DFT results

compound	space group	system	method	remark	calculated VBM–CBM gap [eV]	experiment
Na2CuAsTe4	I-42m	-	LDA	-	0.0	-
orthorhombic SnZnZrAl	Pmmm	-	PBEsol	-	0.0	-
beta-Sn	I4$_{1}$/amd	+1.5% strain applied along the [100] axis	PBEsol	-	0.0	unstrained Sn (I41/amd): band gap = 0 eV (a metal, no gap)
Co2SbAsO2	P21	-	HSE06	-	2.0	-
Ni3Co4Ge2	P-3m1	-	HISS	-	0.0	-
monoclinic Al$_{2}$B$_{2}$PAs$_{3}$	Cm	-	r²SCAN	-	0.7	-
LiLaTe2	R-3m	-	DD-RSH-CAM	-	1.8	-
tetragonal CuWNbTa	P4mm	-	LDA+SOC	-	0.0	-
tetragonal AgH$_{4}$MoNSe$_{4}$	I$\bar{4}$	lattice fixed to that of AgH$_{4}$MoNS$_{4}$	LDA	-	0.8	-
rock-salt TiC	Fm-3m	-1.5% uniaxial strain along [001]	LDA	-	0.0	-
orthorhombic CdLiRbSeS	C222$_{1}$	-	DD-RSH-CAM	-	3.5	-
orthorhombic GaInCr$_{2}$O$_{8}$	Imm2	lattice fixed to that of Mo$_{2}$InGaO$_{8}$	HISS	doubtful: the cell isn't fully relaxed	1.4	-